Relaxed structures from a DFT study of interstitial Ni at the P core of the 30° Shockley partial in InP (F-43m)

They can include metastable forms and reference structures, such as a clean host or a free molecule. Learned potentials proposed many of the starting structures, and made any amorphous part.

The defect in the dipole's cell (In288NiP288, charge -1, net moment 1 μB), relaxed in r2SCAN:
577
Lattice="22.3452 -20.4671 0.9988 21.172 20.4671 -0.9253 0 0 16.707" pbc="T T T"
P 13.009 9.799 -0.403
In 27.551 7.219 -0.251
In 15.439 10.637 -0.271
In 29.912 10.65 -0.335
P 17.895 6.383 -0.226
P 25.145 6.372 -0.191
In 20.314 7.225 -0.189
P 20.291 9.783 -0.202
P 27.517 9.774 -0.25
In 22.706 10.633 -0.197
P 15.471 13.197 -0.244
P 22.713 13.19 -0.155
In 17.897 14.045 -0.165
In 25.123 14.048 -0.191
In 25.217 3.817 -0.133
P 17.97 16.601 -0.069
P 25.165 16.604 -0.105
Ni 11.052 -0.534 0.043
In 22.935 0.413 0.024
In 20.396 17.468 -0.045
P 13.31 -0.48 0.124
In 27.996 -2.98 0.237
In 13.489 -3.031 0.302
P 30.531 -7.226 0.394
P 32.977 -3.74 0.371
In 11.16 -6.499 0.486
In 32.951 -6.319 0.486
P 11.143 -3.982 0.502
P 8.736 -7.281 0.631
In 6.398 -2.988 0.759
In 35.418 -2.928 0.854
P 6.517 -0.431 0.923
In 4.155 0.442 0.986
P 42.956 -0.441 1.117
In 40.566 0.423 1.179
P 35.619 -0.397 1.287
P 4.424 2.994 1.254
In 6.874 3.826 1.326
P 6.929 6.39 1.432
In 35.929 3.88 1.525
P 35.974 6.43 1.564
In 9.366 7.209 1.614
P 33.523 3.124 1.694
In 31.148 7.286 1.708
P 31.131 9.83 1.737
In 11.798 10.679 1.667
P 11.899 2.962 1.754
P 14.252 6.402 1.766
P 28.764 6.384 1.832
P 16.661 9.794 1.827
In 26.314 10.625 1.846
In 14.305 3.847 1.853
In 28.826 3.825 1.892
P 21.524 6.372 1.906
In 16.676 7.237 1.852
In 23.936 7.22 1.897
P 23.905 9.776 1.889
In 19.082 10.638 1.884
P 19.101 13.195 1.925
P 26.306 13.177 1.887
In 21.518 14.049 1.942
P 9.933 -0.608 1.983
P 31.263 -0.455 1.98
P 19.175 2.972 1.951
P 26.427 2.968 1.959
In 21.589 3.816 1.968
P 21.581 16.606 2.037
In 23.998 17.475 2.006
P 16.885 -0.429 2.135
P 24.174 -0.444 2.107
In 19.297 0.418 2.108
In 26.573 0.414 2.071
P 19.533 -17.484 2.306
In 21.941 -16.622 2.26
P 22.011 -14.063 2.343
In 21.995 -6.394 2.341
P 21.928 -3.839 2.261
In 17.073 -2.982 2.291
In 24.34 -2.995 2.27
In 12.188 0.474 2.303
In 33.507 0.658 2.336
In 17.204 -13.197 2.404
In 24.427 -13.212 2.351
P 24.449 -10.652 2.377
P 17.206 -10.643 2.43
In 19.612 -9.795 2.38
In 26.87 -9.809 2.422
P 19.585 -7.24 2.358
P 26.859 -7.249 2.387
In 14.743 -6.407 2.45
P 14.686 -3.854 2.404
P 29.233 -3.839 2.358
In 31.653 -2.951 2.396
In 29.28 -6.395 2.462
P 31.731 -10.68 2.563
In 12.372 -9.812 2.564
P 12.346 -7.264 2.598
P 34.166 -7.213 2.603
In 9.944 -3.048 2.582
In 7.536 -6.439 2.733
In 36.602 -6.396 2.832
P 7.553 -3.9 2.818
P 36.661 -3.838 2.925
In 39.11 -3.01 3.025
In 7.861 0.43 2.981
P 3.005 -0.432 3.092
P 39.369 -0.461 3.247
In 0.612 0.431 3.16
In 36.979 0.369 3.358
P 8.117 2.962 3.427
P 37.102 2.952 3.576
P 10.582 6.335 3.738
In 34.776 7.266 3.666
In 10.57 3.752 3.764
In 32.381 3.984 3.81
P 32.346 6.512 3.8
In 13.002 7.222 3.837
P 13.009 9.796 3.776
In 29.928 10.652 3.841
In 27.557 7.234 3.922
P 27.525 9.788 3.925
In 15.435 10.641 3.905
P 15.461 13.204 3.933
P 15.532 2.97 3.971
P 30.036 2.966 3.966
In 17.954 3.82 4.028
In 25.216 3.82 4.039
P 17.892 6.378 3.953
P 25.152 6.376 3.982
In 20.311 7.223 3.989
P 20.29 9.781 3.974
In 22.705 10.634 3.981
P 22.718 13.192 4.022
In 17.888 14.044 4.016
In 25.129 14.051 3.989
In 30.122 0.387 4.107
P 22.813 2.968 4.062
P 17.952 16.601 4.119
P 25.183 16.611 4.08
In 20.376 17.467 4.133
P 27.733 -0.453 4.195
P 20.561 -0.437 4.182
In 15.692 0.422 4.239
In 22.959 0.415 4.177
P 23.139 -17.476 4.345
In 25.564 -16.619 4.346
In 20.711 -2.989 4.339
In 18.321 -16.633 4.403
P 25.635 -14.058 4.441
In 20.801 -13.212 4.436
P 23.211 -7.245 4.436
In 18.374 -6.395 4.446
P 18.311 -3.84 4.367
P 25.565 -3.848 4.377
In 27.983 -2.994 4.419
P 13.283 -0.446 4.416
P 18.394 -14.07 4.478
In 28.061 -13.21 4.509
P 20.817 -10.652 4.465
P 28.094 -10.645 4.524
In 16.002 -9.804 4.528
In 23.231 -9.803 4.461
P 15.976 -7.254 4.517
In 25.63 -6.404 4.464
P 32.99 -3.728 4.545
In 13.473 -3.004 4.488
P 13.602 -10.659 4.618
In 30.521 -9.794 4.631
P 30.534 -7.22 4.57
In 11.127 -6.389 4.689
In 32.954 -6.31 4.661
P 11.075 -3.82 4.735
P 8.737 -7.268 4.811
In 6.427 -3.003 4.936
In 35.457 -2.971 5.024
P 6.675 -0.44 5.089
In 33.59 0.651 5.134
In 4.26 0.431 5.171
P 42.895 -0.44 5.292
In 40.503 0.425 5.375
P 4.437 2.989 5.432
P 35.835 -0.473 5.489
In 6.875 3.833 5.5
P 6.929 6.395 5.606
In 35.955 3.886 5.679
P 35.983 6.433 5.738
In 9.361 7.219 5.795
In 11.796 10.68 5.842
P 11.836 2.883 5.926
P 33.566 3.1 5.867
P 14.23 6.358 5.945
In 31.143 7.292 5.908
P 31.132 9.833 5.922
In 14.268 3.789 6.03
In 28.816 3.829 6.033
P 28.759 6.387 6.004
In 16.657 7.215 6.028
P 16.651 9.777 6
In 26.316 10.622 6.024
P 19.198 2.976 6.125
P 26.419 2.968 6.131
In 21.607 3.823 6.145
P 21.532 6.377 6.081
In 23.943 7.222 6.071
P 23.907 9.777 6.065
In 19.074 10.626 6.06
P 19.097 13.184 6.098
P 26.304 13.175 6.069
In 21.513 14.044 6.116
P 31.466 -0.382 6.184
P 21.572 16.602 6.206
In 23.983 17.477 6.177
P 16.998 -0.442 6.279
P 24.148 -0.447 6.288
In 19.382 0.425 6.266
In 26.537 0.414 6.267
In 21.929 -16.619 6.437
P 21.926 -3.84 6.44
In 24.337 -2.996 6.449
P 19.517 -17.482 6.483
P 22.004 -14.059 6.52
In 24.42 -13.203 6.526
P 19.586 -7.24 6.537
In 21.995 -6.395 6.519
P 14.725 -3.871 6.54
P 29.258 -3.813 6.531
In 17.11 -2.995 6.454
In 17.211 -13.196 6.578
P 17.209 -10.643 6.61
P 24.448 -10.644 6.554
In 19.615 -9.795 6.557
In 26.871 -9.798 6.603
P 26.867 -7.236 6.565
In 14.766 -6.423 6.609
In 29.29 -6.375 6.637
In 31.681 -2.906 6.572
In 12.092 0.391 6.565
P 31.728 -10.674 6.742
In 12.384 -9.845 6.71
P 12.375 -7.303 6.71
P 34.162 -7.213 6.779
In 7.535 -6.451 6.92
In 9.935 -3.114 6.936
In 36.598 -6.401 7.021
P 7.531 -3.907 7.023
P 36.647 -3.844 7.131
In 39.087 -2.994 7.211
P 2.985 -0.428 7.22
In 0.597 0.436 7.297
In 7.67 0.44 7.289
P 39.306 -0.442 7.459
In 36.916 0.451 7.607
P 8.088 2.965 7.606
P 9.929 -0.639 7.772
P 37.1 3.005 7.766
In 34.77 7.256 7.842
In 10.56 3.742 7.945
P 10.574 6.326 7.909
P 13.007 9.792 7.949
In 32.365 3.895 7.958
P 32.356 6.447 7.967
In 12.995 7.217 8.01
In 29.916 10.642 8.023
P 15.56 2.975 8.137
P 29.997 2.997 8.133
P 17.899 6.388 8.127
In 27.555 7.219 8.103
P 27.52 9.774 8.104
In 15.435 10.631 8.081
P 15.467 13.192 8.109
In 30.173 0.45 8.213
P 22.821 2.968 8.243
In 17.973 3.835 8.195
In 25.224 3.82 8.22
P 25.149 6.375 8.161
In 20.318 7.228 8.164
P 20.289 9.783 8.151
In 22.704 10.631 8.157
P 22.705 13.186 8.2
In 17.891 14.041 8.188
In 25.114 14.039 8.168
P 27.778 -0.435 8.344
P 17.959 16.597 8.283
P 25.136 16.592 8.256
In 20.381 17.467 8.308
P 20.567 -0.435 8.38
In 15.864 0.439 8.369
In 22.961 0.415 8.372
P 23.134 -17.474 8.516
In 25.558 -16.613 8.518
In 20.714 -2.988 8.52
P 13.533 -0.492 8.472
In 18.331 -16.62 8.588
P 25.63 -14.054 8.613
In 20.802 -13.206 8.615
P 20.82 -10.646 8.644
In 23.233 -9.797 8.64
P 23.215 -7.239 8.614
In 18.374 -6.398 8.626
In 25.634 -6.395 8.641
P 18.313 -3.842 8.552
P 25.574 -3.838 8.553
In 13.554 -3.048 8.648
In 27.994 -2.979 8.59
P 18.395 -14.06 8.659
In 28.059 -13.217 8.689
P 28.091 -10.65 8.702
In 15.994 -9.809 8.706
P 15.972 -7.255 8.697
P 30.528 -7.218 8.748
P 32.976 -3.737 8.725
P 13.591 -10.662 8.796
In 30.515 -9.79 8.808
In 11.186 -6.579 8.84
In 32.95 -6.316 8.839
P 11.236 -4.065 8.861
P 8.744 -7.285 8.989
In 6.359 -3.004 9.123
In 35.418 -2.926 9.207
P 6.399 -0.444 9.288
In 4.064 0.465 9.371
P 42.931 -0.441 9.458
In 40.547 0.426 9.525
P 35.62 -0.395 9.639
P 4.408 3.004 9.616
In 6.866 3.821 9.693
P 6.923 6.385 9.789
In 35.929 3.879 9.88
P 35.974 6.428 9.921
P 9.982 -0.65 10.024
P 33.522 3.123 10.049
In 9.356 7.221 9.966
In 11.796 10.68 10.017
P 11.899 2.922 10.067
P 14.249 6.386 10.115
In 31.149 7.279 10.062
P 31.136 9.822 10.092
In 14.308 3.826 10.194
In 28.827 3.823 10.246
P 28.764 6.382 10.186
In 16.673 7.231 10.205
In 23.944 7.227 10.25
P 16.657 9.789 10.18
P 23.911 9.782 10.242
In 19.078 10.634 10.239
In 26.321 10.631 10.2
P 26.316 13.185 10.24
P 31.261 -0.454 10.335
P 19.198 2.979 10.301
P 26.428 2.968 10.314
In 21.607 3.827 10.32
P 21.533 6.381 10.258
P 19.094 13.191 10.279
In 21.509 14.044 10.297
In 26.575 0.414 10.429
P 21.56 16.6 10.391
In 23.972 17.469 10.366
P 17.002 -0.434 10.491
P 24.176 -0.441 10.468
In 12.26 0.404 10.467
In 19.385 0.43 10.468
In 21.932 -16.616 10.615
P 21.93 -3.837 10.62
In 17.119 -2.989 10.643
In 24.343 -2.992 10.626
P 19.525 -17.482 10.66
P 22.005 -14.058 10.697
In 24.421 -13.207 10.705
P 24.445 -10.647 10.732
In 19.612 -9.795 10.736
P 19.587 -7.239 10.717
P 26.856 -7.245 10.744
In 21.997 -6.393 10.697
P 14.736 -3.866 10.749
P 29.231 -3.836 10.713
In 33.507 0.657 10.691
In 17.203 -13.198 10.759
P 17.206 -10.644 10.788
In 26.867 -9.805 10.781
In 14.769 -6.421 10.795
In 29.278 -6.393 10.818
In 31.651 -2.95 10.75
P 31.726 -10.672 10.914
In 12.391 -9.86 10.911
P 12.388 -7.323 10.935
In 9.986 -3.12 10.857
P 34.164 -7.212 10.955
In 7.547 -6.426 11.09
In 36.6 -6.396 11.185
P 7.57 -3.878 11.162
P 36.658 -3.838 11.278
In 7.824 0.395 11.253
In 39.106 -3.009 11.38
P 2.919 -0.438 11.445
In 0.548 0.44 11.514
P 39.367 -0.46 11.603
In 36.977 0.37 11.713
P 8.146 2.919 11.759
P 37.099 2.953 11.934
In 34.778 7.263 12.028
In 10.593 3.762 12.078
P 10.584 6.341 12.07
P 13.01 9.801 12.124
In 32.381 3.983 12.165
P 32.347 6.51 12.156
In 13.005 7.229 12.181
In 29.928 10.653 12.193
P 15.553 2.983 12.313
P 30.036 2.966 12.322
P 17.9 6.386 12.304
P 25.153 6.377 12.337
In 20.318 7.229 12.341
In 27.558 7.234 12.276
P 20.294 9.785 12.327
P 27.526 9.787 12.279
In 15.437 10.644 12.257
In 22.709 10.636 12.334
P 15.46 13.206 12.286
In 25.13 14.054 12.34
P 22.815 2.97 12.42
In 17.971 3.83 12.373
In 25.217 3.821 12.395
P 22.719 13.193 12.373
In 17.887 14.045 12.37
P 25.187 16.61 12.421
In 15.76 0.435 12.537
In 22.969 0.418 12.547
In 30.122 0.387 12.464
P 17.948 16.602 12.475
In 20.37 17.467 12.492
P 13.378 -0.46 12.601
P 27.732 -0.452 12.554
P 20.573 -0.434 12.57
P 23.126 -17.471 12.699
In 25.551 -16.608 12.709
P 18.317 -3.839 12.739
P 25.564 -3.846 12.735
In 20.718 -2.987 12.703
In 18.317 -16.631 12.759
P 18.391 -14.068 12.835
P 25.63 -14.05 12.796
In 20.798 -13.21 12.793
P 20.815 -10.65 12.823
In 23.229 -9.801 12.818
P 23.209 -7.243 12.794
In 18.376 -6.394 12.808
In 25.628 -6.401 12.821
In 13.494 -3.022 12.818
In 27.983 -2.993 12.776
In 28.06 -13.216 12.872
P 28.094 -10.65 12.879
In 16.002 -9.802 12.887
P 15.977 -7.25 12.881
P 30.534 -7.222 12.925
P 32.989 -3.728 12.899
P 13.605 -10.663 12.988
In 30.521 -9.796 12.989
In 11.155 -6.44 12.996
In 32.953 -6.311 13.015
P 11.121 -3.892 12.993
P 8.746 -7.268 13.161
In 6.423 -2.969 13.284
In 35.457 -2.971 13.38
P 6.602 -0.414 13.377
In 4.212 0.435 13.481
In 33.593 0.65 13.489
P 42.881 -0.441 13.663
In 40.493 0.426 13.738
P 35.837 -0.474 13.846
P 4.437 2.987 13.778
In 6.895 3.791 13.848
In 35.954 3.889 14.038
P 6.938 6.365 13.953
P 35.982 6.437 14.103
In 9.369 7.2 14.149
P 11.887 3.024 14.235
P 33.566 3.1 14.222
In 11.796 10.677 14.195
P 14.253 6.41 14.293
In 31.142 7.296 14.262
P 31.131 9.836 14.275
In 28.815 3.83 14.388
In 14.317 3.856 14.37
P 21.53 6.375 14.435
P 28.759 6.388 14.359
In 16.679 7.242 14.38
In 23.941 7.222 14.425
P 16.663 9.798 14.353
P 23.908 9.777 14.418
In 19.084 10.637 14.414
In 26.316 10.625 14.376
P 26.308 13.177 14.417
P 31.468 -0.383 14.538
P 19.188 2.975 14.481
P 26.418 2.969 14.487
In 21.6 3.82 14.5
P 19.104 13.194 14.452
In 21.52 14.05 14.469
In 23.999 17.478 14.525
In 19.341 0.423 14.635
In 26.536 0.415 14.628
In 12.127 0.525 14.564
P 21.584 16.606 14.558
P 16.942 -0.432 14.65
P 24.146 -0.446 14.658
P 19.513 -17.482 14.838
In 21.924 -16.617 14.795
P 21.924 -3.839 14.805
In 17.087 -2.986 14.811
In 24.336 -2.996 14.808
P 9.903 -0.606 14.815
P 22.003 -14.058 14.875
In 17.21 -13.192 14.936
In 24.419 -13.203 14.885
P 24.449 -10.643 14.908
In 19.612 -9.793 14.917
P 19.582 -7.237 14.901
P 26.868 -7.237 14.919
In 21.992 -6.394 14.878
P 14.7 -3.854 14.908
P 29.259 -3.815 14.886
In 31.682 -2.907 14.926
P 17.206 -10.638 14.971
In 26.872 -9.799 14.957
In 14.751 -6.409 14.966
In 29.291 -6.378 14.993
P 31.731 -10.688 15.093
In 12.379 -9.826 15.073
P 12.36 -7.284 15.075
P 34.162 -7.215 15.132
In 9.954 -3.087 15.15
In 7.537 -6.433 15.267
In 36.597 -6.401 15.375
P 7.546 -3.894 15.354
P 36.648 -3.844 15.486
In 39.088 -2.995 15.569
P 3 -0.427 15.569
In 7.768 0.418 15.582
In 0.612 0.434 15.657
P 39.309 -0.443 15.826
In 36.919 0.45 15.966
P 8.112 2.952 15.965
P 37.101 3.004 16.122
In 34.765 7.274 16.202
In 10.577 3.715 16.305
In 32.366 3.9 16.312
P 10.586 6.313 16.265
P 32.355 6.452 16.321
In 12.998 7.225 16.364
P 15.532 2.983 16.492
P 29.999 2.999 16.486
In 30.176 0.452 16.567
P 22.811 2.966 16.599
In 17.954 3.825 16.551
P 20.531 -0.436 16.746
P 27.782 -0.436 16.698
In 15.698 0.429 16.709
P 23.141 -17.474 16.866
In 18.332 -16.621 16.944
In 25.568 -16.618 16.869
P 18.288 -3.833 16.914
P 25.577 -3.84 16.907
In 20.695 -2.988 16.878
P 18.397 -14.061 17.013
P 25.637 -14.058 16.965
In 20.804 -13.207 16.972
In 28.068 -13.226 17.033
P 20.822 -10.648 16.999
In 23.235 -9.799 16.995
P 23.217 -7.241 16.968
In 18.359 -6.389 16.985
In 25.635 -6.396 16.994
P 28.096 -10.658 17.05
In 15.986 -9.796 17.064
P 15.955 -7.241 17.058
P 13.58 -10.64 17.163
In 30.521 -9.8 17.161
